DFT-r2SCAN predicts that BAlP2 [R3m] (remark: doubtful: it includes the strain energy of another functional's geometry) has an E_form of -0.30 eV/atom.